Simulation summary

LaAuAl (Imm2), neutral La-on-Au antisite, 24-atom cell / TASK / average DOS within approximately ±0.4 eV of the Fermi level 0.566 states/eV per atom
CuIn2Bi2 (C2/c, #15), Ag substitutional on In (Ag(In)), 1 in 12 / SOGGA / average DOS within approximately ±0.4 eV of the Fermi level 0.406 states/eV per atom
U3Au3Sn4 (I-43d, #220), neutral Sn monovacancy (V(Sn)), 40-atom cell / LDA (remark: not the ground state) / average DOS within approximately ±0.4 eV of the Fermi level 2.367 states/eV per atom / spin polarization P close to the Fermi level 75.43 % / total spin magnetic moment of the cell 21.89 μB / max. atomic spin moment ms 1.804 μB
Hf4N5 (I4/m, #87), B substitutional on N (B(N)) (4-fold site), 1 in 20 / r2SCAN / average DOS within approximately ±0.4 eV of the Fermi level 0.176 states/eV per atom
Zr3CuAl3Si2 (P31m), neutral Zr-on-Cu antisite, 54-atom cell / TM / average DOS within approximately ±0.4 eV of the Fermi level 0.506 states/eV per atom
Ca2SnBiO6 (R3), neutral Sn-on-Ca antisite (site 1 of 2), 30-atom cell / HSE06 (remark: doubtful: the average over energy may be far from the value at the Fermi level itself, and can even change the other way) / average DOS within approximately ±0.4 eV of the Fermi level 0.075 states/eV per atom
TiAu2 (I4/mmm, #139), Sn substitutional on Ti (Sn(Ti)), 20% Sn / PBEsol / average DOS within approximately ±0.4 eV of the Fermi level 0.720 states/eV per atom / total spin magnetic moment of the cell 0.000 μB / max. atomic spin moment ms 0.000 μB / spin polarization P close to the Fermi level 2.45 %
BaIrP (P213, #198) / r2SCAN+SOC / average DOS within approximately ±0.4 eV of the Fermi level 0.312 states/eV per atom
Hf2TaSn2Se10 (C2/m, #12) / mBEEF / average DOS within approximately ±0.4 eV of the Fermi level 0.173 states/eV per atom
NbW2MoS8 (Imm2, #44), Sb substitutional on W (Sb(W)), 1 in 4 / GFN1-xTB (tight binding) (remark: doubtful: it relaxed to a cell whose proportions differ from the given one's by over 8%) / average DOS within approximately ±0.4 eV of the Fermi level 0.561 states/eV per atom
Co2PtNi (P4/mmm), neutral Pt vacancy, 32-atom cell / GAM / average DOS within approximately ±0.4 eV of the Fermi level 1.217 states/eV per atom / spin polarization P close to the Fermi level -76.48 % / total spin magnetic moment of the cell 39.31 μB / max. atomic spin moment ms 1.987 μB
VFe4Au (F-43m, #216), Hf substitutional on vanadium (Hf(V)), 1 in 4 / r2SCAN (remark: doubtful) / average DOS within approximately ±0.4 eV of the Fermi level 0.598 states/eV per atom / spin polarization P close to the Fermi level -49.10 % / total spin magnetic moment of the cell 31.69 μB / max. atomic spin moment ms 2.666 μB